Computed values

* tetragonal CaO₉Ti₄ [P4/n], free holes: r2SCAN with spin–orbit coupling Seebeck coefficient at 900 K (doping 1e+18 per cm³) 841 μV/K, Seebeck coefficient at 900 K (doping 1e+19 per cm³) 643 μV/K, Seebeck coefficient at 900 K (doping 1e+20 per cm³) 444 μV/K, Seebeck coefficient at 900 K (doping 1e+21 per cm³) 244 μV/K
* monoclinic CoGeS [P2₁/c], free holes: HSE06 with spin–orbit coupling Seebeck coefficient at 300 K (doping 1e+18 per cm³) 485 μV/K, Seebeck coefficient at 300 K (doping 1e+19 per cm³) 295 μV/K, Seebeck coefficient at 300 K (doping 1e+20 per cm³) 136 μV/K, Seebeck coefficient at 300 K (doping 1e+21 per cm³) 51 μV/K
* orthorhombic Ga₈Rh₃Y₃ [Immm]: r²SCAN rms displacement along one axis at 298 K (Y) 0.083 Å, rms displacement along one axis at 298 K (Rh) 0.075 Å, rms displacement along one axis at 298 K (Ga) 0.084 Å
* tetragonal ordered BeSn₀.₅Si₀.₅As₂ [I4̄], at 600 K: r²SCAN cubic forces at classical thermal displacements percent of harmonic 22, four phonon percent of heat carrying phonons scattering 13, tunnelling percent of conductivity 1
* rhombohedral ordered CdTe₀.₂₅S₀.₇₅ [R3m], free holes: HSE06 with spin–orbit coupling Seebeck coefficient at 900 K (doping 1e+18 per cm³) -47 μV/K, Seebeck coefficient at 900 K (doping 1e+19 per cm³) 244 μV/K, Seebeck coefficient at 900 K (doping 1e+20 per cm³) 126 μV/K
* orthorhombic C₂LaNaO₆ [Pmc2₁]: r²SCAN volume 12.0 Å³/atom
* clinopyroxene CoGeO₃, at 600 K: r2SCAN+U lattice thermal conductivity within one 100 nm grain (a) 3.0 W/(m K), lattice thermal conductivity within one 100 nm grain (b) 2.7 W/(m K), lattice thermal conductivity within one 100 nm grain (c) 4.2 W/(m K)
* Ga4SbAs3 [P-43m]: r²SCAN Frohlich coupling (hole) 0.11, Frohlich coupling (electron) 0.038